Calculated properties

Al₆As₂P₃Sb in Cm, neutral V_Al (site 1 of 6), 36-atom cell, μi = μi(pure element)
functional: HSE
remark: doubtful: it includes the strain energy of another functional's geometry
E_f: 3.83 eV